formula & symmetry & case & theory & remark & surface energy [J/m2] \\
\hline
(112) LaPt2B2C surface & I4/mmm & - & r²SCAN & - & 1.10 \\
(001) BaRh2Si2 surface & I4/mmm & alternative termination & GGA-PBE & - & 0.88 \\
(11-22) RaAuAs surface & P-6m2 & - & r²SCAN+rVV10 & - & 0.72 \\
Be(OH)2 & C2 & (001) surface & r²SCAN+rVV10 & - & 0.16 \\
(001) RaBaCuSi surface & Pmmn & - & r²SCAN & - & 0.27 \\
RhPb2 & I4/mcm & (100) surface & r²SCAN+rVV10 & - & 0.81 \\
Ba2InN & P21/m & (10-1) surface, another cut & r²SCAN+rVV10 & - & 0.57 \\
(001) CsLaBe4N4 surface & P4/nbm & alternative termination & r²SCAN+rVV10 & may be polar & 0.97 \\
Mg2PoTe & R-3m & (10-17) surface & r²SCAN+rVV10 & - & 0.43 \\
(001) ScZrTe6 surface & Pm & - & GGA-PBE & - & 0.02 \\
(101) CuPdO2 surface & Pmmm & - & r²SCAN & - & 0.87 \\
(0001) Hf2N2Po surface & P-3m1 & - & r²SCAN+rVV10 & - & 0.69 \\
(001) Hf2Sb surface & I4/mmm & alternative termination & r²SCAN+rVV10 & - & 1.65 \\
(001) LaCu2Ge2 surface & I4/mmm & - & r²SCAN+rVV10 & - & 1.67 \\
LaAlSi & P-6m2 & (11-22) surface & r²SCAN & - & 1.08 \\
half-Heusler TiNiSn & F-43m & (110) surface, no spin & r²SCAN+rVV10 & - & 2.26 \\